Simulation summary

| Crystal | Symmetry | Case | expt. | Theory | Remark | Result |
|---|---|---|---|---|---|---|
| GaAl2As3 | Imm2, No. 44 | under an applied pressure of 1 GPa | - | HSE06 | - | computed electronic band gap 2.08 eV |
| RhPtGe | F-43m, No. 216 | - | - | optB86b-vdW | - | ΔEf -0.43 eV atom⁻¹ |
| Ag4SSe | P4mm, No. 99 | - | - | PBEsol | - | B0 28 GPa |
| BaSrAg2Ga2 | P-3m1, No. 164 | - | - | LDA | - | mean atomic volume 25.3 A^3/atom |
| ZnSiBi2 | I-42d, No. 122 | - | - | r2SCAN | - | mean atomic volume 30.6 A^3/atom |
| BP (boron phosphide) | R-3m, No. 166 | - | BP (F-43m): band gap 2.1 eV | QSGW | - | computed electronic band gap 1.55 eV |
| Ti3HfC3N | Amm2, No. 38 | lattice fixed to that of Ti3NbC3N | - | PBEsol | - | computed electronic band gap 0.00 eV |
| Al5N2P2As | R3m, No. 160 | uniaxial strain ε = -1% along [1-100] | - | PET-OMat-S (machine-learned potential) | - | strain energy Es 0.541 meV/atom; axial stress under uniaxial loading (tensile positive) -1.057 GPa |
| Pt6AuAs | Fm-3m, No. 225 | - | - | PET-OMat-S (machine-learned potential) | without LO-TO splitting | highest Γ-point phonon frequency 186 cm⁻¹ |
| C2F4 | P21/c | at 1 GPa | - | rVV10 | without LO-TO splitting | highest Γ-point phonon frequency 1836 cm⁻¹ |
| SiSn | P3m1 | - | - | LDA | - | mean atomic volume 26.7 A^3/atom |
| MgScIrSn | F-43m, No. 216 | - | - | HSE06 | - | computed electronic band gap 1.05 eV |